DFT results

* Co1 La3 Mg2 [Cmmm]: DFT-r2SCAN Drude plasma energy ħΩ_p 3.07 eV, root-mean-square Fermi velocity 3.34 ×10⁵ m/s, electrical resistivity times electron MFP 18.9 ×10⁻¹⁶ Ω m², minimum plasma frequency 2.66 eV, highest plasma frequency ω_p in any direction 3.66 eV, ρ_0λ along the best axis 14.0 ×10⁻¹⁶ Ω m²
* Ba2 Hf1 S6 Ta1 [R-3m]: DFT-r2SCAN n(Ba 5p) per atom summed over filled states 6.0, occupied Ba 5p band center relative to the Fermi level -13.92 eV, n(Hf 5d) per atom summed over filled states 2.9, n(Ta 5d) per atom summed over filled states 3.7, n(S 3p) per atom summed over filled states 4.9, occupied S 3p band center relative to the Fermi level -3.51 eV
* C10H10BaO8S2 [C2/c]: r2SCAN+SOC valence-band spin-splitting energy 0.00 meV, linear spin-splitting coefficient for holes 0.00 eV Å, conduction-band spin splitting 0.00 meV, k-linear conduction-band spin-splitting coefficient 0.00 eV Å
* Al3 Ga1 [I4/mmm]: DFT-r2SCAN mean atomic volume 16.1 Å^3/atom
* As2 Sn1 Te4 [R-3m]: r2SCAN+rVV10 n(As 4p) per atom summed over filled states 3.0, DOS-weighted average of E − E_VBM over occupied As 4p states -4.34 eV, n(Te 5s) per atom summed over filled states 1.9, DOS-weighted average of E − E_VBM over occupied Te 5s states -11.44 eV, n(Te 5p) per atom summed over filled states 4.1, DOS-weighted average of E − E_VBM over occupied Te 5p states -3.06 eV
* C8H8Br2 [P21/c]: r2SCAN+rVV10 m_e* 0.87 m_e
* Al2 Pd1 Y1 [Cmcm]: DFT-r2SCAN ε′(633 nm) -4.3, absorptive part ε_2 of the complex permittivity for 633 nm light 20
* Ba3 Ge5 [Cmcm]: DFT-r2SCAN (remark: metallic, and in good metals electrons carry most of the heat) electronic thermal conductivity from the Wiedemann–Franz law at room temperature 6.1 W/(m K), K/μ 1.55, longitudinal sound velocity 3.63 km/s, transverse sound velocity 2.14 km/s, v_m 2.37 km/s, Debye temp. 229 K, lower limit of lattice thermal conductivity 0.46 W/(m K)
* Co2 Ni1 Rh1 [I4/mmm]: DFT-r2SCAN maximum ρλ over the transport axes 9.49 ×10⁻¹⁶ Ω m², current spin polarization 45 %
* Bi5Fe2O12 [C2/m]: r2SCAN+U electron effective mass for density of states calculations 4.5 m_e, N_C (300 K) 2.4e+20 per cm³, energy separation to the next conduction band of the same spin 0.04 eV, hole eff. mass 2.4 m_e, effective hole mass for density of states calculations 2.4 m_e, 300 K effective density of valence-band states N_V 9.3e+19 per cm³
* C18H12ClN2O2Rh [P-1]: r2SCAN+rVV10 valence-band hole effective mass at an angle of 14° to c 11 m_e
* NaAt·2H2O [P-1]: r2SCAN+SOC valence-band spin-splitting energy 0.00 meV, linear spin-splitting coefficient for holes 0.00 eV Å, conduction-band spin splitting 0.00 meV, k-linear conduction-band spin-splitting coefficient 0.00 eV Å